Relaxed structures from a DFT study of interstitial H near the interface of amorphous HfO2 on amorphous Al2O3

They can include metastable forms and reference structures, such as a clean host or a free molecule. Learned potentials proposed many of the starting structures, and made any amorphous part.

A periodic cell (Al52HHf40O158, charge -1), relaxed in r2SCAN:
251
Lattice="11 0 0 0 11 0 0 0 23.3476" pbc="T T T"
Al 3.321 7.172 0.021
O 0.768 4.529 0.147
Hf 0.059 6.564 0.256
Hf 1.208 9.515 0.338
Hf 4.71 2.309 0.443
O 2.433 0.184 0.522
O 9.684 3.094 0.509
O 3.76 5.465 0.534
O 7.125 7.278 0.617
Hf 8.183 1.856 0.82
Hf 4.521 10.004 0.968
Hf 8.07 8.959 1.105
O 1.754 7.619 1.166
O 10.048 8.231 1.157
O 4.434 7.837 1.327
O 8.6 10.993 1.475
O 7.491 4.989 1.583
O 0.999 1.953 1.669
Hf 5.366 5.83 1.848
O 6.313 9.838 1.808
O 4.411 1.161 2.007
O 5.072 3.769 1.95
O 10.201 5.654 2.014
Hf 0.077 3.782 2.151
O 0.876 9.872 2.341
O 7.055 1.776 2.606
O 3.431 9.944 2.638
Hf 2.346 0.735 2.75
O 1.648 4.426 3.038
Hf 2.898 8.003 3.064
Hf 10.663 8.34 3.149
O 8.432 9.047 3.176
Hf 8.426 5.268 3.338
O 3.907 6.289 3.323
Hf 7.359 10.907 3.383
O 9.536 3.481 3.515
O 6.595 6.476 3.47
Hf 5.279 2.64 3.661
O 1.18 7.185 3.693
O 3.465 1.84 4.124
O 9.408 6.966 4.171
O 7.072 3.97 4.319
O 1.24 0.874 4.42
O 8.95 0.562 4.469
O 4.49 4.233 4.605
Hf 2.587 5.176 4.614
Hf 7.439 7.934 4.727
O 6.342 9.752 4.732
O 3.19 8.55 4.941
Hf 8.37 2.511 5.036
O 10.752 9.163 4.966
O 6.433 1.545 5.117
Hf 10.75 0.114 5.47
O 1.88 3.521 5.549
Hf 5.68 5.557 5.647
O 7.716 6.044 5.733
O 5.728 7.587 5.848
O 1.289 6.053 6.043
Hf 4.61 9.285 6.028
O 4.153 0.267 6.059
Hf 2.605 1.634 6.086
O 10.018 5.082 6.099
Hf 10.492 7.18 6.083
O 10.254 2.094 6.155
O 8.559 8.586 6.22
O 3.779 5.873 6.461
O 1.389 0.025 6.798
O 8.05 3.176 6.882
O 4.313 2.829 6.985
Hf 0.603 4.125 6.996
Hf 5.612 1.247 7.195
O 0.879 8.213 7.297
O 9.865 10.622 7.365
O 7.687 0.821 7.476
O 6.239 5.023 7.52
Hf 8.387 5.102 7.474
Hf 7.895 9.833 7.566
Hf 2.501 6.957 7.678
O 5.853 10.115 7.672
O 1.572 2.426 7.804
O 9.568 6.907 7.849
O 3.674 8.692 7.829
Hf 9.383 1.788 8.063
O 10.028 3.802 8.385
O 1.492 5.29 8.387
Hf 0.621 9.946 8.354
O 3.867 0.801 8.63
Hf 4.829 4.052 8.627
O 5.966 2.382 8.917
O 10.921 0.809 9.312
O 4.081 5.933 9.294
O 8.364 9.252 9.354
Hf 4.258 9.935 9.405
O 8.324 5.472 9.516
Hf 2.195 1.681 9.588
O 3.148 3.545 9.695
O 2.107 10.369 9.68
O 2.093 7.303 9.845
O 8.768 2.18 9.936
Hf 9.409 7.32 9.854
O 10.923 8.72 9.895
O 5.795 8.476 9.999
Hf 2.096 5.267 10.319
O 5.844 10.958 10.405
O 0.751 3.732 10.509
Hf 9.543 4.023 10.483
O 5.588 4.005 10.787
Hf 5.596 1.904 10.872
O 10.513 5.99 10.928
Hf 4.565 7.136 10.859
Hf 7.235 9.613 11.059
Hf 10.176 0.788 11.248
O 3.707 1.5 11.222
O 3.6 8.936 11.165
Hf 1.466 8.85 11.354
O 1.261 1.378 11.47
O 8.365 7.862 11.481
O 8.233 0.273 11.769
O 10.109 2.643 12.046
O 8.239 4.412 12.023
O 3.196 6.074 11.959
O 6.145 6.488 12.036
Al 6.515 4.739 12.053
O 10.954 10.127 12.105
Al 0.811 3.107 12.187
Al 2.708 1.121 12.672
O 6.47 2.089 12.691
Al 10.719 6.237 12.711
O 0.89 7.532 12.69
O 0.654 4.748 13.001
Al 7.495 7.326 12.98
O 6.841 9.097 12.992
O 2.105 10.421 13.22
Al 8.153 1.355 13.325
O 2.017 2.634 13.385
O 9.061 6.294 13.527
O 4.259 0.588 13.596
O 9.842 0.744 13.693
H 3.074 4.543 13.731
O 6.59 4.571 13.847
Al 3.02 6.284 13.753
Al 0.319 10.652 13.894
Al 8.382 4.542 13.965
O 3.585 8.14 13.998
Al 5.619 1.513 14.171
O 8.672 2.822 14.295
Al 3.571 9.97 14.251
O 7.04 0.479 14.513
Al 1.677 4.12 14.571
O 4.545 5.939 14.65
O 6.81 7.345 14.75
Al 6.869 9.715 14.661
Al 10.273 2.122 14.938
O 0.824 1.091 15.029
O 1.887 5.971 15.134
Al 4.944 7.619 15.09
Al 5.444 4.567 15.163
O 10.795 9.598 15.212
O 10.911 3.825 15.304
O 5.221 9.515 15.319
O 5.26 2.764 15.402
O 8.236 9.201 15.656
O 8.433 5.186 15.795
O 3.118 10.808 15.774
Al 8.221 7.32 15.917
Al 2.215 1.338 16.043
O 2.439 3.192 15.976
O 9.98 7.064 16.223
O 9.625 1.23 16.331
Al 10.283 5.157 16.405
Al 9.351 10.427 16.363
Al 0.06 8.437 16.503
O 4.329 7.441 16.748
Al 2.239 6.283 16.839
O 5.885 4.87 16.908
Al 4.372 10.301 17.012
Al 5.523 2.393 17.183
O 1.614 7.939 17.199
Al 7.677 4.65 17.345
O 5.321 0.725 17.38
O 7.259 2.844 17.411
O 0.715 5.51 17.391
O 7.373 7.19 17.512
Al 8.531 1.658 17.595
O 10.373 9.697 17.644
O 8.05 10.979 17.654
O 2.513 1.563 17.756
Al 2.544 3.404 17.759
O 9.59 4.355 17.923
O 3.206 5.198 17.892
Al 5.639 7.657 17.865
O 5.545 9.367 18.091
O 2.979 10.088 18.211
O 4.415 3.181 18.427
Al 4.915 4.996 18.451
Al 2.133 8.683 18.703
Al 6.898 10.273 18.731
O 1.189 3.555 18.958
Al 0.17 5.058 19.046
O 7.651 5.144 19.086
Al 2.712 0.526 19.25
O 9.17 2.059 19.162
O 5.338 6.589 19.201
Al 10.71 10.386 19.242
Al 8.034 6.983 19.287
O 9.754 6.895 19.524
O 7.674 8.873 19.538
O 0.876 0.644 19.555
Al 8.839 3.847 19.592
O 0.704 9.011 19.708
O 1.139 6.269 19.975
O 3.083 7.937 19.954
O 6.733 0.449 20.122
Al 1.019 2.312 20.198
O 2.769 1.999 20.308
O 5.383 4.445 20.277
Al 3.996 3.223 20.38
O 9.473 10.79 20.41
O 10.282 4.255 20.55
Al 0.031 7.574 20.472
O 3.807 10.661 20.548
Al 8.295 1.295 20.553
Al 2.714 6.327 20.782
O 7.863 3.061 20.879
Al 5.741 6.101 20.994
O 7.288 6.986 21.025
O 3.009 4.55 21.123
Al 4.003 8.909 21.148
Al 7.267 8.725 21.241
Al 5.305 0.333 21.267
O 5.086 2.259 21.422
Al 6.401 3.506 21.648
O 5.683 9.389 21.566
O 4.344 6.982 21.729
O 0.493 2.433 21.908
O 0.085 8.111 22.184
Al 9.559 10.64 22.154
O 8.499 1.028 22.326
Al 10.389 3.89 22.353
O 6.396 5.112 22.428
O 1.955 6.367 22.426
O 8.407 9.323 22.455
O 9.454 5.561 22.724
O 3.132 8.983 22.78
Al 2.52 4.582 22.897
O 0.095 10.977 22.898
O 5.192 0.416 23.044
O 2.842 2.82 23.232
Al 1.363 1.572 23.278
O 6.64 2.74 23.302
Al 7.787 5.754 23.33

A periodic cell (Al52HHf40O158, charge +1), relaxed in r2SCAN:
251
Lattice="11 0 0 0 11 0 0 0 23.3476" pbc="T T T"
Al 7.783 5.74 0.002
Al 3.31 7.179 0.022
O 0.758 4.529 0.158
Hf 0.05 6.568 0.253
Hf 1.188 9.517 0.346
Hf 4.687 2.303 0.444
O 2.414 0.181 0.543
O 9.674 3.087 0.517
O 3.762 5.465 0.525
O 7.126 7.262 0.646
Hf 8.165 1.858 0.816
Hf 4.516 10.006 0.985
Hf 8.069 8.954 1.086
O 1.746 7.621 1.171
O 10.054 8.239 1.156
O 4.425 7.837 1.333
O 8.601 10.995 1.475
O 7.477 4.963 1.592
O 0.991 1.948 1.687
O 6.32 9.84 1.802
Hf 5.355 5.826 1.854
O 4.407 1.147 2.011
O 5.057 3.761 1.966
O 10.183 5.644 2.019
Hf 0.078 3.777 2.155
O 0.867 9.879 2.357
O 7.061 1.768 2.624
O 3.428 9.933 2.666
Hf 2.344 0.724 2.758
O 1.65 4.412 3.053
Hf 2.889 7.99 3.073
Hf 10.656 8.352 3.154
O 8.447 9.034 3.173
Hf 8.439 5.257 3.327
O 3.904 6.272 3.318
Hf 7.392 10.895 3.377
O 9.552 3.475 3.538
O 6.606 6.445 3.507
Hf 5.291 2.626 3.659
O 1.163 7.189 3.699
O 3.477 1.834 4.132
O 9.418 6.955 4.191
O 7.098 3.963 4.362
O 8.978 0.559 4.495
O 1.268 0.839 4.462
O 4.521 4.22 4.615
Hf 2.619 5.139 4.607
Hf 7.465 7.922 4.737
O 6.353 9.73 4.712
O 3.199 8.483 4.974
O 10.766 9.149 4.997
O 6.468 1.541 5.148
Hf 8.403 2.508 5.058
Hf 10.769 0.093 5.496
O 1.913 3.493 5.573
Hf 5.734 5.532 5.648
O 7.757 6.044 5.786
O 5.758 7.561 5.861
O 4.195 0.237 6.023
O 1.324 6.032 6.039
Hf 4.642 9.255 6.003
Hf 2.642 1.601 6.09
O 10.05 5.056 6.134
Hf 10.522 7.156 6.083
O 10.303 2.075 6.208
O 8.577 8.594 6.238
O 3.82 5.838 6.472
O 1.425 10.996 6.847
O 8.113 3.151 6.931
O 4.353 2.79 6.986
Hf 0.634 4.101 7.003
Hf 5.662 1.201 7.147
O 0.918 8.182 7.318
O 9.909 10.609 7.435
O 7.734 0.791 7.51
O 6.283 4.98 7.538
Hf 8.426 5.091 7.502
Hf 2.561 6.931 7.631
Hf 7.929 9.802 7.609
O 5.885 10.078 7.66
O 1.615 2.411 7.829
O 3.709 8.665 7.843
O 9.607 6.896 7.875
Hf 9.423 1.779 8.091
O 10.086 3.776 8.447
O 1.506 5.313 8.396
Hf 0.651 9.903 8.359
O 3.848 0.728 8.561
Hf 4.882 3.985 8.607
O 6.016 2.324 8.899
O 4.139 5.849 9.308
O 0.018 0.806 9.394
O 8.429 9.186 9.391
Hf 4.306 9.905 9.395
Hf 2.239 1.599 9.554
O 8.399 5.447 9.568
O 3.195 3.455 9.706
O 2.135 10.304 9.747
Hf 9.458 7.287 9.885
O 0.021 8.631 9.931
O 8.865 2.148 10.03
O 2.269 7.278 9.957
O 5.817 8.402 10.017
Hf 2.212 5.197 10.264
O 5.952 10.898 10.31
Hf 9.603 4.023 10.54
O 0.809 3.78 10.607
Hf 5.723 1.829 10.842
O 5.622 3.917 10.814
Hf 4.549 7.105 10.86
O 3.83 1.319 11.113
O 10.552 5.987 11.053
Hf 7.273 9.552 11.068
O 3.666 8.936 11.226
Hf 10.201 0.824 11.298
Hf 1.549 8.848 11.336
O 8.401 7.82 11.522
O 1.354 1.412 11.613
O 8.255 0.245 11.778
O 3.231 5.855 12.025
O 6.149 6.448 12.035
O 8.261 4.382 12.067
Al 6.53 4.703 12.063
O 0.001 10.104 12.1
O 10.232 2.665 12.163
Al 0.952 3.111 12.239
Al 2.873 1.011 12.572
O 6.49 2.05 12.715
H 3.294 3.527 12.848
Al 10.788 6.2 12.797
O 1.145 7.387 12.82
Al 7.487 7.289 12.983
O 6.836 9.059 13.004
O 2.629 2.874 13.106
O 0.763 4.674 13.207
O 2.164 10.389 13.196
Al 8.122 1.287 13.346
O 4.328 0.539 13.572
O 9.116 6.261 13.584
Al 2.752 6.598 13.612
O 9.807 0.686 13.726
Al 0.356 10.669 13.843
O 6.577 4.561 13.871
Al 8.37 4.521 14.004
O 3.582 8.163 13.968
Al 5.638 1.504 14.194
O 8.619 2.782 14.306
Al 3.613 9.974 14.261
O 4.341 5.812 14.504
O 7.026 0.442 14.554
O 0.934 1.351 14.699
O 6.743 7.282 14.748
Al 6.827 9.678 14.671
Al 10.21 2.128 14.889
Al 1.345 4.332 14.924
Al 4.889 7.487 15.027
Al 5.377 4.571 15.143
O 1.918 6.003 15.12
O 10.882 9.68 15.232
O 5.169 9.472 15.319
O 5.191 2.753 15.394
O 10.706 3.876 15.409
O 8.236 9.173 15.615
O 3.093 10.874 15.728
O 8.379 5.235 15.836
O 2.364 3.284 15.929
Al 8.176 7.314 15.922
Al 2.202 1.41 15.959
O 9.95 7.115 16.246
O 9.73 1.234 16.343
Al 9.32 10.438 16.347
Al 10.175 5.264 16.507
Al 0.05 8.482 16.527
O 4.243 7.326 16.686
O 5.819 4.878 16.884
Al 2.334 6.356 16.862
Al 4.322 10.334 17.002
Al 5.519 2.393 17.181
O 1.604 7.97 17.203
O 7.261 2.863 17.344
O 0.744 5.52 17.32
O 5.329 0.716 17.387
Al 7.591 4.678 17.353
O 7.302 7.192 17.492
O 8.009 0.021 17.573
Al 8.553 1.688 17.56
O 10.322 9.712 17.642
O 2.487 1.599 17.672
Al 2.533 3.426 17.77
Al 5.559 7.638 17.829
O 3.187 5.188 17.916
O 9.594 4.435 17.989
O 5.479 9.349 18.026
O 2.925 10.122 18.172
O 4.41 3.172 18.408
Al 4.896 4.983 18.477
Al 2.092 8.723 18.723
Al 6.82 10.324 18.653
O 1.16 3.56 18.927
Al 0.173 5.062 19.027
O 9.131 2.095 19.143
O 7.593 5.157 19.079
Al 2.672 0.559 19.217
O 5.281 6.595 19.181
Al 10.672 10.414 19.238
Al 7.985 7.031 19.269
O 0.842 0.681 19.505
O 9.704 6.94 19.507
O 7.621 8.93 19.476
Al 8.818 3.887 19.614
O 0.661 9.04 19.709
O 1.111 6.297 19.947
O 3.054 7.962 19.947
O 6.69 0.48 20.079
Al 0.977 2.339 20.195
O 2.737 2.03 20.254
O 5.345 4.458 20.28
Al 3.966 3.237 20.404
O 9.441 10.824 20.401
Al 8.256 1.314 20.537
Al 10.988 7.589 20.465
O 3.765 10.684 20.518
O 10.287 4.255 20.556
Al 2.684 6.344 20.782
O 7.84 3.081 20.879
Al 5.719 6.125 20.991
O 7.242 7.041 20.982
O 2.967 4.56 21.116
Al 3.97 8.933 21.147
Al 7.24 8.782 21.189
Al 5.271 0.344 21.251
O 5.059 2.272 21.428
O 5.652 9.422 21.532
Al 6.38 3.519 21.66
O 4.316 6.995 21.718
O 0.479 2.429 21.912
Al 9.532 10.661 22.149
O 0.065 8.106 22.178
O 8.458 1.039 22.316
Al 10.38 3.89 22.364
O 6.403 5.136 22.409
O 1.935 6.372 22.429
O 8.381 9.335 22.435
O 9.444 5.557 22.727
O 3.115 8.993 22.785
Al 2.506 4.586 22.9
O 0.075 10.977 22.894
O 5.156 0.416 23.034
O 2.824 2.819 23.226
Al 1.343 1.568 23.289
O 6.614 2.752 23.31

A periodic cell (Al52HHf40O158, net moment 1 μB), relaxed in r2SCAN:
251
Lattice="11 0 0 0 11 0 0 0 23.3476" pbc="T T T"
Al 3.319 7.165 0.017
O 0.766 4.52 0.151
Hf 0.058 6.558 0.25
Hf 1.203 9.507 0.339
Hf 4.705 2.301 0.445
O 2.428 0.173 0.53
O 9.682 3.081 0.511
O 3.767 5.456 0.528
O 7.125 7.257 0.634
Hf 8.179 1.846 0.811
Hf 4.523 9.994 0.971
Hf 8.072 8.945 1.089
O 1.754 7.611 1.167
O 10.056 8.229 1.153
O 4.432 7.829 1.327
O 8.604 10.983 1.472
O 7.488 4.97 1.591
O 1 1.942 1.68
Hf 5.367 5.823 1.85
O 6.321 9.829 1.802
O 4.411 1.153 2.011
O 5.071 3.761 1.96
O 10.196 5.642 2.017
Hf 0.08 3.772 2.153
O 0.881 9.867 2.348
O 7.065 1.763 2.617
O 3.438 9.933 2.648
Hf 2.352 0.723 2.757
O 1.651 4.411 3.048
Hf 2.9 7.993 3.067
Hf 10.666 8.341 3.149
O 8.446 9.033 3.17
Hf 8.439 5.259 3.335
O 3.91 6.277 3.322
Hf 7.386 10.893 3.374
O 9.549 3.474 3.531
O 6.602 6.457 3.493
Hf 5.29 2.628 3.663
O 1.18 7.183 3.697
O 3.48 1.827 4.138
O 9.422 6.959 4.182
O 7.09 3.963 4.342
O 1.259 0.853 4.444
O 8.967 0.555 4.488
O 4.509 4.223 4.612
Hf 2.606 5.156 4.609
Hf 7.46 7.928 4.733
O 6.354 9.743 4.724
O 3.209 8.52 4.956
O 10.77 9.155 4.98
O 6.452 1.549 5.146
Hf 8.39 2.505 5.053
Hf 10.767 0.103 5.487
O 1.901 3.509 5.568
Hf 5.714 5.546 5.639
O 7.745 6.043 5.754
O 5.754 7.576 5.863
O 1.319 6.048 6.043
Hf 4.634 9.271 6.021
O 4.173 0.252 6.07
Hf 2.628 1.623 6.099
O 10.046 5.075 6.121
Hf 10.519 7.173 6.085
O 10.286 2.082 6.185
O 8.577 8.599 6.224
O 3.808 5.858 6.466
O 1.414 0.014 6.832
O 8.094 3.166 6.911
O 4.335 2.804 6.992
Hf 0.627 4.119 7.009
Hf 5.647 1.227 7.177
O 0.909 8.201 7.314
O 9.899 10.617 7.413
O 7.724 0.812 7.497
O 6.27 5 7.52
Hf 8.417 5.102 7.486
Hf 7.92 9.824 7.585
Hf 2.545 6.946 7.654
O 5.877 10.105 7.683
O 1.596 2.424 7.832
O 3.694 8.687 7.84
O 9.589 6.914 7.859
Hf 9.417 1.791 8.084
O 10.06 3.8 8.42
O 1.494 5.322 8.398
Hf 0.643 9.927 8.362
O 3.854 0.772 8.647
Hf 4.87 4.024 8.615
O 5.989 2.342 8.916
O 4.111 5.893 9.294
O 10.992 0.814 9.369
O 8.388 9.232 9.375
Hf 4.279 9.918 9.418
O 8.366 5.473 9.539
Hf 2.208 1.645 9.603
O 3.176 3.506 9.69
O 2.119 10.329 9.748
O 2.207 7.301 9.921
Hf 9.422 7.32 9.867
O 10.981 8.677 9.918
O 8.842 2.171 9.991
O 5.793 8.442 10.013
Hf 2.171 5.227 10.288
O 5.858 10.939 10.413
Hf 9.565 4.042 10.521
O 0.768 3.788 10.56
O 5.633 3.985 10.762
Hf 5.601 1.89 10.868
Hf 4.544 7.118 10.863
O 10.52 6.04 11.012
Hf 7.244 9.595 11.069
O 3.716 1.473 11.226
O 3.635 8.937 11.227
Hf 10.193 0.825 11.289
Hf 1.519 8.87 11.342
O 8.364 7.852 11.496
O 1.284 1.442 11.585
O 8.255 0.252 11.771
O 3.202 5.944 12.005
O 6.13 6.471 12.035
O 10.153 2.679 12.111
O 8.238 4.424 12.054
Al 6.498 4.721 12.074
O 10.987 10.104 12.105
Al 0.858 3.164 12.223
Al 2.747 1.187 12.713
O 6.497 2.075 12.68
Al 10.74 6.262 12.772
O 1.114 7.437 12.829
H 4.17 3.61 13.012
Al 7.475 7.309 12.976
O 6.822 9.078 12.999
O 0.63 4.757 13.109
O 2.134 10.451 13.22
Al 8.134 1.32 13.327
O 2.237 2.895 13.359
O 4.267 0.63 13.621
O 9.067 6.324 13.568
Al 2.739 6.607 13.624
O 9.827 0.714 13.693
O 6.584 4.572 13.873
Al 0.343 10.656 13.873
Al 8.372 4.529 13.98
O 3.543 8.191 13.995
Al 5.631 1.553 14.171
O 8.64 2.795 14.302
Al 3.591 10.014 14.258
O 7.018 0.47 14.521
O 4.367 5.854 14.484
Al 1.514 4.092 14.683
O 6.749 7.285 14.74
Al 6.832 9.705 14.664
O 0.875 1.195 14.885
Al 10.227 2.102 14.92
Al 4.894 7.518 15.016
Al 5.366 4.578 15.127
O 1.944 5.84 15.07
O 10.833 9.621 15.214
O 5.18 9.489 15.302
O 5.234 2.76 15.421
O 10.836 3.796 15.358
O 8.227 9.166 15.611
O 8.429 5.186 15.8
O 3.101 10.832 15.772
Al 8.208 7.286 15.881
Al 2.201 1.351 16.034
O 2.415 3.203 15.981
O 9.98 7.065 16.21
O 9.668 1.199 16.334
Al 10.253 5.177 16.441
Al 9.323 10.402 16.354
Al 0.058 8.439 16.506
O 4.287 7.323 16.677
Al 2.301 6.261 16.808
O 5.847 4.881 16.875
Al 4.344 10.3 17.009
Al 5.526 2.368 17.188
O 1.628 7.917 17.154
Al 7.629 4.661 17.329
O 0.744 5.498 17.349
O 5.34 0.69 17.42
O 7.262 2.844 17.376
O 7.353 7.161 17.474
Al 8.534 1.65 17.572
O 10.347 9.68 17.636
O 8.018 10.976 17.602
O 2.506 1.553 17.742
Al 2.547 3.391 17.778
Al 5.605 7.605 17.803
O 9.605 4.382 17.949
O 3.203 5.167 17.904
O 5.504 9.314 18.023
O 2.95 10.074 18.194
O 4.423 3.156 18.422
Al 4.915 4.97 18.458
Al 2.117 8.658 18.687
Al 6.826 10.289 18.668
O 1.179 3.536 18.948
Al 0.175 5.037 19.024
O 9.152 2.054 19.143
O 7.622 5.133 19.067
Al 2.693 0.51 19.247
O 5.322 6.577 19.173
Al 10.695 10.373 19.236
Al 8.004 6.996 19.261
O 0.861 0.635 19.543
O 9.721 6.914 19.509
O 7.626 8.89 19.485
Al 8.828 3.849 19.589
O 0.689 8.993 19.684
O 3.071 7.922 19.94
O 1.12 6.26 19.959
O 6.709 0.444 20.096
Al 1.004 2.302 20.2
O 2.758 1.991 20.292
O 5.364 4.441 20.277
Al 3.984 3.213 20.393
O 9.458 10.781 20.398
Al 8.274 1.284 20.535
O 10.278 4.239 20.547
Al 0.007 7.562 20.461
O 3.794 10.65 20.531
Al 2.696 6.315 20.776
O 7.847 3.051 20.863
Al 5.735 6.103 20.983
O 7.269 7.004 20.993
O 2.989 4.538 21.12
Al 3.991 8.896 21.14
Al 7.255 8.746 21.198
Al 5.292 0.322 21.261
O 5.078 2.253 21.426
Al 6.395 3.502 21.647
O 5.669 9.39 21.555
O 4.334 6.976 21.717
O 0.49 2.421 21.912
Al 9.549 10.634 22.145
O 0.077 8.097 22.173
O 8.485 1.021 22.313
Al 10.387 3.88 22.353
O 6.408 5.114 22.412
O 1.949 6.358 22.424
O 8.393 9.316 22.438
O 9.453 5.55 22.724
O 3.126 8.975 22.777
Al 2.517 4.574 22.899
O 0.087 10.964 22.893
O 5.181 0.409 23.041
O 2.838 2.811 23.233
Al 1.36 1.563 23.286
O 6.634 2.74 23.304
Al 7.789 5.735 23.339
